{"formula": "tetragonal HfTiMoPd", "sg": "P4mm", "case": "+2.4% biaxial strain in the (001) plane", "xc": "SCAN", "cell volume per atom [Å3/atom]": 17.1}